harmonic transition-state theory on rev-vdW-DF2 run on the reaction AlH3Cl* + Cu* → AlH2Cl* + CuH* on Al/Cu-terminated θ-CuAl2(101) (remark: this method missed its lab check on barriers; the saddle is only one stage's, and another may be higher; DFT didn't follow the whole path) finished: log10 k_fwd (s⁻¹ per site, unit coverages) at 200 °C = 10.0, log10 k_fwd (s⁻¹ per site, unit coverages) at 300 °C = 10.5, log10 k_fwd (s⁻¹ per site, unit coverages) at 400 °C = 10.8, log10 of the reverse reaction rate per site in s⁻¹ at unit coverages and 300 °C = 8.4
B2GP-PLYP-D3(BJ)//ωB97X-D3(BJ) run on gaseous CrCpF, name: (cyclopentadienyl)fluorochromium (remark: not checked against measurements; spin-contaminated) finished: first vertical ionization energy = 7.30 eV
HSE06 run on hexagonal lanthanum oxide [P3̄m1], Si-vacancy pair (Si_La–V_La), charge -1, spin 1/2, about C1 symmetry, nucleus: La with 7 O at 2.35 to 2.67 Å, 2.49 Å from the atom with the most spin, mean of 2 alike (remark: this charge is never the stable one) finished: integrated spin magnetization in the atom's Voronoi volume = -0.009 electrons, atomic d spin population ρd (PAW sphere) = -0.006 electrons
r2SCAN on HSE06 geometries run on monoclinic hafnium oxide [P2₁/c], Ir atom occupying a Hf lattice site (Ir_Hf), charge +2, spin 3/2, about C1 symmetry, nucleus: O with 1 Ir at 1.86 Å and 2 Hf at 2.17 to 2.23 Å, 1.86 Å from the atom with the most spin (remark: the ground state is unsure) finished: ¹⁷O quadrupolar coupling constant CQ = -5.10 MHz, integrated spin magnetization in the atom's Voronoi volume = 0.293 electrons
RPBE//rev-vdW-DF2 run on elementary step Ru(acac)2(CO)₂(ads) → Ru(CH₃C(O)CHC(CH₂)O)(acac)(CO)₂(ads) + H(ads) on CH₃-precovered Ru(101̄5) (4.1 CH₃/nm²), 1.69 nm² cell, acac: acetylacetonate (remark: the reactant is unbound in this method, so this means little) finished: activation energy (Ea) relative to the adsorbed reactant state = 1.48 eV
rev-vdW-DF2 run on (CH₃)₃CNH₂ on the methylcyclopentadienyl-modified Ir(111) slab (initial MeCp surface density 1.9 per nm²), A = 1.61 nm² finished: net atoms-in-molecules (AIM) charge of the adsorbate = 0.15 e, change in work function due to adsorption = -0.49 eV, ω_max of the adsorbate (harmonic) = 3307 cm-1
HSE06-D3(BJ)//r2SCAN+rVV10 with a CCSD(T) cluster correction run on (101) surface of α-cristobalite SiO₂ with a single-silanol density of 4.9 nm⁻², etch step (*O)SiF3 + HCl(g) + NH3(g) → *OH + NH3(g) + SiClF3(g) (HCl breaking the last Si-O back bond, with NH3 as the proton's relay; once the site has reacted with 2 HF), in-plane cell area of 1.63 nm² (remark: r2SCAN+rVV10 missed its lab check on barriers; a higher saddle may lie on the way; the saddle covers only a later part of the step; the saddle covers only part of the step) finished: reverse activation barrier measured from an intermediate state = 0.50 eV
transition-state theory with Eckart tunneling on ωB97M-V//ωB97X-D3(BJ) run on gas-phase addition Mo((CH3)3CN)2Cl2 + H2O → Mo((CH3)3CNH)((CH3)3CN)(OH)Cl2 (remark: not checked against measurements; may be far slower at low pressure) finished: log10 k at 100 °C (high-pressure limit, k in cm³ molecule⁻¹ s⁻¹) = -20.5, log10 k at 200 °C (high-pressure limit, k in cm³ molecule⁻¹ s⁻¹) = -19.3, log10 k at 300 °C (high-pressure limit, k in cm³ molecule⁻¹ s⁻¹) = -18.4, log10 k at 400 °C (high-pressure limit, k in cm³ molecule⁻¹ s⁻¹) = -17.7
ωB97M-V//ωB97X-D3(BJ) run on the gas-phase protolysis Al(C2H5)3 + PH3 → Al(C2H5)2(PH2) + C2H6 (remark: this method missed its lab check on activation energies) finished: singlet TS enthalpy relative to isolated reactants (T = 298 K) = 79.5 kJ/mol
HSE06 run on ZrSiO4 [I41/amd], P on Si's site, charge -2, spin 1/2, about C1 symmetry, nucleus: P with 3 O at 1.65 to 1.83 Å and 1 Si at 2.45 Å, part of the defect and with the most spin (remark: this charge is never the stable one; the isotropic part lacks core polarization) finished: eigenvalue of A(³¹P) closest to zero = 1607 MHz, ³¹P A-tensor principal component of second-largest magnitude = 1632 MHz, ³¹P A-tensor principal component of greatest magnitude = 2173 MHz
PBEsol on r2SCAN geometries run on Nb₄N₃ [I4/mmm], Na in an interstitial position (Naᵢ) (remark: not checked against measurements) finished: solution energy of Na relative to bulk Na = 7.49 eV
PBEsol on r2SCAN geometries run on Ti₂AlC [P6₃/mmc], vacancy-assisted La migration, Al-site substitutional–vacancy pair, vacancy also on the Al site (remark: not checked against measurements; activation energies built on it missed their lab check) finished: in-plane migration barrier, (001) plane = 0.66 eV, peak energy of the highest impurity–vacancy exchange step, measured from the most strongly bound impurity–vacancy pair = 0.14 eV
HSE06 run on monoclinic zirconia [P2₁/c], Sc-Ta pair (Sc_Zr–Ta_Zr), charge +1, spin 1/2, about C1 symmetry, nucleus: Sc with 7 O at 2.06 to 2.27 Å, part of the defect, 2.14 Å from the atom with the most spin (remark: not checked against measurements) finished: e²qQ/h of ⁴⁵Sc = -5.52 MHz, EFG asymmetry parameter η = 0.34
PBEsol run on Zn_6/θ-TaN(0001):NH (1 ML, on the next N sites), minimum-energy piled-up or vertical arrangement (remark: an idealized termination) finished: smallest Zn-Zn separation within the cluster = 2.36 Å, minimum distance to surface N atoms = 2.01 Å, qB(cluster) = 1.06 e, total Hirshfeld spin moment of the cluster = 0.0 μ_B, adhesion energy of the cluster to the support, without cluster relaxation energy (positive = attractive) = 2.46 eV
HSE06 on r2SCAN+rVV10 geometries run on rock salt-type AlN:Y (25% of cations), zero stress, one Al₃₆Y₁₂N₄₈ special quasirandom structure (SQS) (remark: not checked against measurements) finished: valence band offset relative to the wurtzite phase (anion-aligned) = 0.40 eV, lowest unoccupied level relative to that of the wurtzite phase, aligned at the anions = -0.17 eV
r2SCAN+rVV10 run on clean Ag(111), reaction W(CO)6 → W(CO)5* + CO* (dissociative adsorption), surface supercell of 1.15 nm² finished: difference in zero-point energy between the transition state and the adsorbed state = -0.04 eV, change in the transition-state energy on including ZPE, versus separated reactants = -0.04 eV, ZPE contribution to the adsorption energy of the precursor state before reaction = 0.00 eV, zero-point vibrational contribution to the energy of reaction, with the separated reactants as the zero of energy and the product as the final state = -0.06 eV
HSE06 on r2SCAN geometries run on amorphous indium gallium zinc oxide with an atomic ratio of In:Ga:Zn = 10:1:1, O atom (bonded to 3 In; to 4 In without the defect; 3.11 Å from the defect) at interstitial H (charge +1; as a hydroxyl; nearest metals In at 2.7 Å, In at 2.7 Å, In at 2.9 Å, Zn at 3.1 Å and In at 3.1 Å) (remark: such values missed their lab check; a learned potential made the glass) finished: ¹⁷O QCC (C_Q) = 4.10 MHz
HSE06 on r2SCAN geometries run on amorphous indium gallium zinc oxide with an atomic ratio of In:Ga:Zn = 1:3:2, O atom (bonded to 2 In and 1 Zn; to 2 In and 2 Zn without the defect; 3.78 Å from the defect) at interstitial H (charge +1; as a hydroxyl; nearest metals Ga at 2.3 Å, Zn at 2.4 Å, Zn at 2.4 Å, Ga at 2.7 Å and Zn at 2.7 Å) (remark: such values missed their lab check; a learned potential made the glass) finished: ¹⁷O QCC (C_Q) = 4.35 MHz
HSE06 on r2SCAN geometries run on amorphous In-Ga-O with In:Ga = 1:2, O atom (bonded to 1 In and 2 Ga; 2.55 Å from the defect) at interstitial H (charge +1; as a hydroxyl; nearest metals Ga at 2.2 Å, Ga at 2.4 Å, Ga at 2.7 Å, Ga at 2.7 Å and Ga at 2.8 Å) (remark: such values missed their lab check; a learned potential made the glass; includes a lasting rearrangement of the glass) finished: ¹⁷O QCC (C_Q) = 5.47 MHz
r²SCAN run on dinickel silicide [Pnma], vacancy-assisted Cr migration, substitutional on the Ni site, paired with a Ni vacancy, b < a < c setting (remark: not checked against measurements) finished: solute–vacancy binding energy (positive = attractive) = 0.16 eV
optB88-vdW//rev-vdW-DF2 run on the reaction Ni(iPr-amd)2* → Ni(iPr-amd)* + iPr-amd* on Al/Ni-terminated NiAl(110) precovered with 3.0 C2H5 per nm², 1.64 nm² cell, iPr-amd: N,N'-diisopropylacetamidinate (remark: the same calculation in rev-vdW-DF2 missed its lab check on clean surfaces' barriers; the surface itself rearranges; DFT didn't follow the whole path) finished: activation energy (Ea) relative to the adsorbed reactant state = 0.29 eV
r2SCAN on r2SCAN+rVV10 geometries run on clean Cu(111), Ti atom (bonded to 4 O) of intact adsorbed Ti(OiPr)4, θ = 0.67 nm⁻² finished: net Bader charge of the titanium atom in the ground state = 2.21 e, Ti Bader charge (core-hole state, incl. hole charge) = 1.87 e, adsorbate Bader electron gain in the core-hole state (overstates charge transfer) = 1.08
RPBE//rev-vdW-DF2 run on the reaction RhCl(CO)* → RhCl* + CO* on Al/Rh-terminated RhAl(110) precovered with 4.0 Cl per nm², 1.01 nm² cell (remark: the barrier may be too high, as the path starts above the reactants' lowest state) finished: activation barrier for the back reaction starting from separately adsorbed products = 0.66 eV, transition-state destabilisation relative to the clean surface, both energies referenced to the gas (positive = less stable) = 0.53 eV
harmonic transition-state theory on rev-vdW-DF2 run on SiHI₂–H bond-breaking step SiH₂I₂* → SiHI₂* + H* on Si-terminated TaSi₂(101̄2) with 7.9 CH₃O nm⁻² preadsorbed, A = 1.53 nm² (remark: this method missed its lab check on clean surfaces' barriers; the layer has a lower arrangement that the search missed; the surface itself rearranges; counts from the reactant's rearranged layer; the top may be too high, as its layer is in a higher form than the reactant's; the search may have missed a lower arrangement of the layer; may include a further rebuilding of the surface) finished: log10 of the unblocked reaction probability per gas-surface encounter at 300 °C (no blocking by the layer) = -13.5
RPBE run on Mn_5 cluster on TiN(111) with F at 100% of the next-layer N sites, lowest-energy geometry found, no chemical reaction with the support (remark: the same calculation in r2SCAN+rVV10 missed its lab check; a larger cell may hold a lower, longer shape; rests on an intact structure that is metastable against reacting with the surface; a cluster changed between flat and heaped in this method; an idealized termination) finished: per-atom atomization energy of the supported cluster, to free atoms and the bare surface = 1.25 eV, binding energy relative to separate adsorbed clusters of 3 and 2 atoms (positive if bound) = 2.89 eV
r²SCAN run on beta-gallium oxide [C2/m], Al atom occupying a Ga lattice site (Al_Ga), 0 charge state, 6-fold coordinated Ga site, Cs symmetry finished: mean separation of the defect's aluminum atom from 4 neighbouring oxygen atoms = 1.900 Å, net μ_spin = 0 μ_B
HSE06 run on In substituting for Si near the a-SiO₂/a-InGaZnO₄ interface, at a depth of 1.4 Å in amorphous SiO₂ from interface 1, 4-fold coordinated by O (remark: one site in one model; this method missed its lab check; includes rebonding) finished: configuration coordinate displacement ΔQ for the +1/0 transition = 9.6 amu^½ Å
r2SCAN on HSE06 geometries run on HfSiO4 [I41/amd], N on O's site next to N on O's site, charge -1, spin 1/2, about C1 symmetry, nucleus: Hf with 2 N at 2.03 to 2.24 Å and 6 O at 2.15 to 2.36 Å, 2.24 Å from the atom with the most spin (remark: this charge is never the stable one; the isotropic part lacks core polarization) finished: isotropic hyperfine coupling constant of ¹⁷⁷Hf = -20.3 MHz, ¹⁷⁷Hf dipolar HFC A_dip (A∥ = A_iso + 2A_dip) = -0.62 MHz
r2SCAN ΔSCF on r2SCAN+rVV10 geometries run on dimerized Si(100) (2×1) fully covered by NH₂/H pairs, one per dimer, with the NH₂ groups in line along one side of the row, surface Si atom (bonded to N and 2 Si, and to F of the adsorbate; 1.6 Å below the adsorbate-free surface's top heavy atom) beside reacted XeF2 (split into Xe (with no bond to the surface) and 2 × F (on Si)), θ = 0.85 nm⁻² (remark: its lab check passed, but had no case like this; other products may be lower) finished: Si 2p3/2 binding energy (referenced to the vacuum level of the adsorbate-free surface, calibrated to one measured line) = 104.88 eV, ΔBE(Si 2p3/2) vs. the substrate peak = 1.64 eV, ΔBE_initial(Si 2p3/2) vs. substrate peak = 0.85 eV, final-state contribution to the Si 2p3/2 core-level shift relative to the substrate peak = 0.79 eV
ωB97X-D3(BJ) run on the gas-phase oxidative addition Cu(acac) + HCl → CuH(acac)Cl, acac: acetylacetonate (remark: a species has a lower, rearranged form; a species is a high-lying triplet, not what would really form) finished: Hirshfeld partial charge on Cu in the reaction product = 0.57 e
HSE06 run on wurtzite AlN [P63mc], B on Al's site next to a vacancy of Al, charge -1, spin 1, about C1 symmetry, nucleus: Al with 4 N at 1.87 to 1.93 Å, 3.02 Å from the atom with the most spin (remark: the isotropic part lacks core polarization) finished: principal ²⁷Al hyperfine coupling of smallest magnitude = -13.6 MHz, ²⁷Al principal hyperfine constant Aii (middle in magnitude) = -14.9 MHz, largest-magnitude principal value of the ²⁷Al hyperfine tensor = -15.3 MHz
ωB97M-V//ωB97X-D3(BJ) run on gaseous Sc(OH)(OEt), name: ethoxo(hydroxo)scandium (remark: not checked against measurements) finished: adiabatic electron affinity (AEA) = 0.65 eV